DFT results

Sn(NMe2)4 adsorbed on bare Si0.5Ge0.5(100), with buckled dimers (p(2×2)), coverage 0.82 per nm², reacted: split into SnC6H18N3 (on Ge and Si) and C2H6N (on Si), 1 Sn-N bond opened by ωB97M-V//r2SCAN+rVV10 (remark: the same calculation in r2SCAN+rVV10 missed its lab check; one random arrangement of the alloy; other products may be lower) → energy change on reactive adsorption of the gas-phase molecule (negative if exothermic) -5.52 eV
SiH3Cl adsorbate on non-crystalline HfO2 with an areal density of 6.7 OH groups per nm², coverage 0.84 per nm², reacted: split into SiH3 (on O) and Cl (on Hf), 1 Si-Cl bond opened by rev-vdW-DF2//r2SCAN+rVV10 (remark: not checked against measurements; one small patch, and a learned potential made the glass; other products may be lower) → energy change on reactive adsorption of the gas-phase molecule (negative if exothermic) -1.40 eV